{"formula": "Cu", "case": "+0.5% biaxial strain in the (110) plane", "xc": "r2SCAN", "D(E) averaged from about 0.2 eV below to about 0.2 eV above E_F [states/eV per atom]": 0.286, "average v_F [10⁵ m/s]": 11.39, "unscreened plasma energy averaged over polarisation directions [eV]": 9.241, "bulk resistivity × MFP, directional mean [10⁻¹⁶ Ω m²]": 6.592, "E_strained − E_unstrained [meV per atom]": 0.548, "average in-plane stress (tensile positive) [GPa]": 1.449, "measured": "unstrained Cu (Fm-3m): plasma energy = 8.76 eV (Drude fit to optical data)"}
{"formula": "Zn2MgSSe2", "sg": "P3m1", "case": "on the lattice of MgCd2SSe2", "xc": "PET-OMat-S (machine-learned potential)", "remark": "without LO-TO splitting", "highest phonon wavenumber at q = 0 (without LO–TO splitting) [cm⁻¹]": 320}
{"formula": "Ti3Pb2O8", "sg": "C2/m", "xc": "LDA", "orientationally averaged effective hole mass (harmonic average) [m_e]": 0.564}
{"formula": "NiBaSO", "sg": "Cmcm", "xc": "HSE06", "calculated E_gap [eV]": 0.0}
{"formula": "CsC2O2", "sg": "C2/m", "case": "+2.4% uniaxial strain along [010]", "xc": "PBEsol+SOC", "calculated E_gap [eV]": 2.7}
{"formula": "Y3N2", "sg": "C2/m", "xc": "HSE06", "D(E) averaged from about 0.4 eV below to about 0.4 eV above E_F [states/eV per atom]": 0.263}
{"formula": "Si5Se7", "sg": "C2/m", "xc": "HISS", "remark": "doubtful: it relaxed to a cell whose proportions differ from the given one's by over 8%", "cell volume per atom [Å³/atom]": 23}
{"formula": "AlGaP2", "sg": "P2/m", "xc": "r2SCAN", "cell volume per atom [Å³/atom]": 21}
{"formula": "HfNbSn", "sg": "Fmm2", "xc": "PBEsol", "remark": "doubtful: it relaxed to a cell whose proportions differ from the given one's by over 8%", "cell volume per atom [Å³/atom]": 20}
{"formula": "Pd3PtGeSi3", "sg": "P4mm", "xc": "AM05", "calculated E_gap [eV]": 0.0}
{"formula": "Sn2ZnCdAs4", "sg": "I-4", "case": "at 4.5 GPa", "xc": "PBEsol", "cell volume per atom [Å³/atom]": 25}
{"formula": "InAu2Y2", "sg": "Cmmm", "xc": "LDA", "formation energy from the elements [eV per atom]": -0.8}
{"formula": "Cu2Y2Sn2As3P", "sg": "Cm", "xc": "PET-MAD-S 1.6 (machine-learned potential)", "Voigt–Reuss–Hill shear modulus [GPa]": 32.39, "Young's modulus (Voigt–Reuss–Hill average) [GPa]": 83.96, "Voigt-Reuss-Hill Poisson ratio ν_VRH": 0.296, "polycrystalline longitudinal elastic wave velocity v_l [km s⁻¹]": 4.387, "shear sound speed (polycrystalline) [km s⁻¹]": 2.362, "Debye temperature derived from elastic moduli [K]": 276.8}
{"formula": "Fe3Ru3TiHf2Ge3", "sg": "Imm2", "xc": "r2SCAN", "crystal density [g/cm³]": 11.02, "⟨d_NN⟩ [Å]": 2.579, "cell length a [Å]": 4.264, "lattice parameter b [Å]": 12.80, "cell length c [Å]": 6.038, "average distance from Ti to its 8 nearest neighbors [Å]": 2.573}
{"formula": "SnTaS3Se", "sg": "P3m1", "xc": "rVV10", "cell volume per atom [Å³/atom]": 23}
{"formula": "MgZrZn", "sg": "P4/nmm", "case": "+2.4% biaxial strain in the (001) plane", "xc": "r2SCAN", "cell length a [Å]": 3.196, "cell length c [Å]": 11.51, "crystal density [g/cm³]": 5.111, "⟨d_NN⟩ [Å]": 2.844, "smallest first-neighbour distance of zirconium [Å]": 2.926, "maximum first-shell bond length around zirconium [Å]": 3.219}
{"formula": "ZnCuNiSr", "sg": "R3m", "xc": "MACE-MPA-0 (machine-learned potential)", "frequency of the lowest Γ-point optical mode (negative values denote imaginary frequencies) [cm⁻¹]": 62.13}
{"formula": "Na3Rb3As2", "sg": "R-3m", "xc": "LDA", "formation energy from the elements [eV per atom]": -0.3}
{"formula": "Ti2ZrS3Se3", "sg": "P3m1", "case": "on the lattice of ZrSn2S3Se3", "xc": "PBEsol+DMFT", "largest persistent d-electron local moment in the paramagnet [μ_B]": 0.035, "largest instantaneous d-shell moment m_inst [μ_B]": 1.433}
{"formula": "YSc2InN", "sg": "P4/mmm", "xc": "r2SCAN", "cell length a [Å]": 4.503, "cell length c [Å]": 4.749, "crystal density [g/cm³]": 5.305, "⟨d_NN⟩ [Å]": 2.463, "smallest first-neighbour distance of nitrogen [Å]": 2.251, "maximum first-shell bond length around nitrogen [Å]": 2.375}
{"formula": "Zn2CuLi", "sg": "P63/mmc", "xc": "PET-MAD-S 1.6 (machine-learned potential)", "frequency of the lowest Γ-point optical mode (negative values denote imaginary frequencies) [cm⁻¹]": -35.58}
{"formula": "Ir4YMg", "sg": "F-43m", "xc": "HSE06", "D(E) averaged from about 0.2 eV below to about 0.2 eV above E_F [states/eV per atom]": 0.697}
{"formula": "HgAuCsTe2", "sg": "Cmme", "xc": "PBEsol", "orientationally averaged effective hole mass (harmonic average) [m_e]": 0.473, "Voigt–Reuss–Hill shear modulus [GPa]": 4.31, "Young's modulus (Voigt–Reuss–Hill average) [GPa]": 11.88, "Voigt-Reuss-Hill Poisson ratio ν_VRH": 0.378, "polycrystalline longitudinal elastic wave velocity v_l [km s⁻¹]": 1.740}
{"formula": "La4Sc", "sg": "I4/m", "xc": "PBEsol", "basal-plane resistivity scaling figure of merit (ρ_0λ) [10⁻¹⁶ Ω m²]": 15.21, "c-axis resistivity–mean free path product [10⁻¹⁶ Ω m²]": 10.65, "Voigt-Reuss-Hill Poisson ratio ν_VRH": 0.244, "polycrystalline longitudinal elastic wave velocity v_l [km s⁻¹]": 3.011, "shear sound speed (polycrystalline) [km s⁻¹]": 1.752, "Debye temperature derived from elastic moduli [K]": 183.1}
{"formula": "CdCs2H4", "sg": "I4/mmm", "xc": "OFR2", "formation energy from the elements [eV per atom]": -0.2}
{"formula": "Y3Au2Ga", "sg": "P4/mmm", "xc": "MN15-L", "D(E) averaged from about 0.2 eV below to about 0.2 eV above E_F [states/eV per atom]": 0.686}
{"formula": "Cu2Pt", "sg": "Cmcm", "xc": "r2SCAN", "crystal density [g/cm³]": 13.82, "⟨d_NN⟩ [Å]": 2.592, "cell length a [Å]": 7.889, "lattice parameter b [Å]": 4.516, "cell length c [Å]": 4.346, "average nearest-neighbor distance at the 12-coordinate Pt site [Å]": 2.638}
{"formula": "Ni5GeAl", "sg": "P4/mmm", "xc": "PET-OMat-S (machine-learned potential)", "elastic stiffness constant C44 [GPa]": 96.05, "Voigt-Reuss-Hill Poisson ratio ν_VRH": 0.355, "polycrystalline longitudinal elastic wave velocity v_l [km s⁻¹]": 5.348, "shear sound speed (polycrystalline) [km s⁻¹]": 2.536, "Debye temperature derived from elastic moduli [K]": 367.8}
{"formula": "Ga3NiSc3Ge2", "sg": "P-62m", "xc": "HSE06", "D(E) averaged from about 0.2 eV below to about 0.2 eV above E_F [states/eV per atom]": 0.405}
{"formula": "Ca3At4I2", "sg": "P-1", "xc": "HSE06+D3", "ω_max(Γ) of the simulation cell [cm⁻¹]": 197.8, "alloy formation enthalpy from the P-3m1 parent compounds CaAt2 and CaI2 [meV per atom]": 0.863}
{"formula": "Ga2AlBSb3As", "sg": "Pm", "xc": "r2SCAN", "formation energy from the elements [eV per atom]": -0.1}
{"formula": "PbSbO2Br", "sg": "I4mm", "xc": "r2SCAN", "cell volume per atom [Å³/atom]": 20}